Simulation summary

MnHf3N (space group Cmcm), (1 1 0) surface plane, 12.4-Å-thick slab by HSE => magnetic moment 0.59 μB/atom
Ru3NiAl6 (space group Amm2), (010) surface, 4.3 Å film by r²SCAN => work function 4.69 eV
LuRbFr2F6 (space group Fm-3m), (1 1 0) surface plane, 10.2-Å-thick slab by HSE => surface energy 0.25 J/m2
NbTaK2O6 (space group Cm) by r2SCAN+D3(BJ) => calculated widest gap near the Fermi level 2.609 eV, calculated gap between filled and empty levels 2.609 eV [measured: KTa0.5Nb0.5O3 (alloy): band gap 3.6 eV]